gaseous TiCl3(OAc), name: (acetato)trichlorotitanium; binary-encounter-Bethe (BEB) theory on G0W0 levels//ωB97X-D3(BJ) (remark: not checked against measurements); total electron-impact ionization cross section Q_ion(100 eV) 20.4 Å²; total electron-impact ionization cross section Q_ion(200 eV) 16.5 Å²; total electron-impact ionization cross section Q_ion(500 eV) 9.79 Å²; total electron-impact ionization cross section Q_ion(1000 eV) 5.96 Å²